amorphous-phase Ga2O3, O atom (bonded to 3 Ga; 3.77 Å from the defect) at an O vacancy holding one H (charge +1; as H on metal; the missing O was bonded to 3 Ga; nearest metals Ga at 1.8 Å, Ga at 2.0 Å, Ga at 2.9 Å, Ga at 3.0 Å and Ga at 3.4 Å); r2SCAN (remark: not checked against measurements; a learned potential made the glass; without the cell's charged background, about 0.2 eV higher per unit of positive charge; with the core hole its sign may differ); ΔEB(O 1s, initial state) with respect to the pristine-film O average -0.22 eV; initial-state chemical shift of the O 1s XPS binding energy from the same atom's defect-free value 0.00 eV
amorphous Si3N4 with 4.3 NH2 and 4.3 NH per nm², carrying the product of N-H* + Mo(NtBu)2(NMe2)2 → N-Mo(NtBu)2(NMe2)* + HNMe2, H2 adsorbed, lateral cell area: 2.33 nm²; r2SCAN+rVV10 (remark: one patch of a glass that a learned potential made; the slab has a lower form); change in surface dipole moment per simulation cell upon adsorption (positive when its positive end faces outward) -0.01 e Å; zero-point energy correction to the adsorption energy 0.06 eV; molar entropy of adsorption (harmonic) at 250 °C and 1 bar -75 J/(mol K)